Computed values

- defect chalcopyrite Ga2CdTe4: r²SCAN+rVV10 energy separation ΔE to the next valence band 0.00 eV
- C6H2BrF3 (space group Pc, #7): r²SCAN+rVV10 energy separation ΔE to the next valence band 0.00 eV
- MgBa2Sb2 (space group Cmc21, #36): r²SCAN+rVV10 energy separation ΔE to the next valence band 0.08 eV
- La2OS2 (space group P21/c, #14): DFT (r2SCAN) energy separation ΔE to the next valence band 0.17 eV
- C5H6BiCl4N (space group Cc, #9): r²SCAN+rVV10 energy separation ΔE to the next valence band 0.00 eV
- Tl2Bi2SnS6 (space group P-31m): r²SCAN+rVV10 energy separation ΔE to the next valence band 1.08 eV
- BiAsSe3 (space group P21/m, #11): r²SCAN+rVV10 energy separation ΔE to the next valence band 0.15 eV
- BiCa2K3O6 (space group C2/m, #12): DFT (r2SCAN) energy separation ΔE to the next valence band 0.01 eV
- WMgTe3O12 (space group P2, #3): DFT (r2SCAN) energy separation ΔE to the next valence band 1.14 eV
- C13H9BrN2O2 (space group P21, #4): r²SCAN+rVV10 energy separation ΔE to the next valence band 0.00 eV
- AgSr3F7 (space group Cmcm, #63): DFT (r2SCAN) energy separation ΔE to the next valence band 0.22 eV
- BeGeN2 (space group Pna21, #33): DFT (r2SCAN) energy separation ΔE to the next valence band 0.00 eV